First-principles data

According to r²SCAN, the (01-1) surface of RhV4S8 (P-1) has an adsorption energy of whole H2 in r2SCAN of -0.13 eV.

At the r²SCAN level, RhIrO4 (Cmmm) shows a shear modulus of 107 GPa and a Young's modulus of 284 GPa.

According to r2SCAN+rVV10, trigonal Cu1 Hf6 Li2 Sc2 Se8 Te8 (P3m1) (non-spin-polarized) has a volume of 26.4 Å³ per atom.

According to an estimate of Ce³⁺'s light (r2SCAN+U ΔSCF and a learned potential's force constants), Ca2SiS4 (Pnma) has an estimated Stokes shift of Ce³⁺ of 0.30 eV and an estimated width of each of Ce³⁺'s two emission bands at 300 K of 216 meV.